First-principles data

When the tetragonal ThLa2CaN4 (100) surface [I4/mmm, tetragonal] (film thickness 12.8 Å) is calculated with PBEsol, the computed Eg (direct) is 0.771 eV.
When the orthorhombic ZnMg3O4 (100) surface [Imm2, orthorhombic] (film thickness 5.2 Å) is calculated with HSE06, the computed Eg (direct) is 3.798 eV.
When the trigonal Al3InAs4 (11-20) surface [P3m1, trigonal] (film thickness 6.1 Å) is calculated with N12-SX, the computed Eg (direct) is 1.621 eV.
We ran PBEsol on the (11-20) surface of In2Ga3PSb4 [R3m] (4.3 Å film) and found that its computed Eg (direct) is 1.355 eV.
We ran HSE06 on the trigonal ScLuLa2O6 (11-20) surface [P3m1, trigonal] (film thickness 3.7 Å) and found that its computed Eg (direct) is 3.806 eV.
We ran PBEsol on rhombohedral LaCsTe2 [R3m, rhombohedral] and found that its computed Eg (direct) is 2.010 eV.
When hexagonal ZnKSb [P-6m2, hexagonal] is calculated with HSE06, the computed Eg (direct) is 1.230 eV.
When the monoclinic Zn3MgSeTe3 (010) surface [Cm, monoclinic] (film thickness 8.5 Å) is calculated with HSE06, the computed Eg (direct) is 2.880 eV.
We ran PBEsol+D3 on a slab model of the (110) surface of MgGeO3 (~8 Å thick, outermost O replaced by S) and found that its computed Eg (direct) is 0.609 eV.
We ran r2SCAN on the monoclinic Al2CuSe3I (010) surface [Cm, monoclinic] (film thickness 5.8 Å) and found that its computed Eg (direct) is 0.607 eV.
When a nanosheet of orthorhombic Sn5Ge3O8 [Pmm2, orthorhombic] (1 monolayer) is calculated with GW (G₀W₀@r2SCAN), the computed Eg (direct) is 2.515 eV.
When the monoclinic Zn4HgS3Te2 (010) surface [Cm, monoclinic] (film thickness 6.1 Å) is calculated with HISS, the computed Eg (direct) is 2.934 eV.